compound; case; method; remark; ¹⁷O quadrupole coupling constant (C_Q) [MHz]
amorphous InGaZnO4 generated with a cooling rate of 3 K/ps; "O atom (bonded to 2 In, 1 Ga and 1 Zn; 3.47 Å from the defect) at interstitial H (charge +1; as a hydroxyl; nearest metals Zn at 2.5 Å, Zn at 2.6 Å, In at 2.7 Å, Zn at 2.9 Å and Zn at 3.0 Å)"; HSE06 on r2SCAN geometries; "such values missed their lab check; a learned potential made the glass"; -2.37